Task: estimate the r2SCAN meta-GGA result for the GaAl$_3$P$_4$ (110) surface (P$\bar{4}$3m) (top layer Al$_2$P$_2$, then GaAlP$_2$, from the bulk band edges).
Answer: ionization energy 5.82 eV